{"formula": "a free-standing (110) film of 8 cation layers cut from monoclinic (P21/c) Hf0.5Zr0.5O2", "case": "Hf and Zr in alternate planes, at +1.5% biaxial strain, bare", "xc": "LDA on r2SCAN+rVV10 geometries", "remark": "not checked against measurements", "surface energy γ (mean of both faces, relative to the equally strained crystal) [J/m2]": 1.6, "energy relative to the unstrained bulk monoclinic (P21/c) phase [meV per cation]": 523.8, "energy of the bulk counterpart under the same strain above the strain-free bulk P21/c phase [meV per cation]": 34.9, "absolute vacuum-level difference between the two surfaces [eV]": 0.01}
{"formula": "a free-standing (010) film of 6 cation layers cut from monoclinic (P21/c) HfO2", "case": "with 1 × (O replaced by 2 F) on each face per 26 Å² cell", "xc": "r2SCAN on r2SCAN+rVV10 geometries", "remark": "not checked against measurements", "surface energy γ (mean of both faces, relative to the crystal and free HF and H2O at 0 K) [J/m2]": 0.3, "relative energy ΔE with the bulk m-phase (P21/c) and isolated HF and H2O at 0 K as reference states [meV per cation]": 69.2, "substitution energy per O replaced with 2 F, relative to the clean slab, with HF as reactant and H2O as by-product (negative if exothermic) [eV]": -2.156, "absolute vacuum-level difference between the two surfaces [eV]": 0.00}